Computed values

TASK run on O vacancy near the interface of SiO2 on Si-strained Si0.75Ge0.25(110), z = 2.4 Å into a-SiO2 (z = 0 at interface 1), bonding neighbors: 2 Si (remark: one site in one model; one charge is only metastable; the same calculation in HSE06 missed its lab check) finished: trap energy ET − EV for the +1/0 transition, with respect to the Si0.75Ge0.25 valence band = -3.27 eV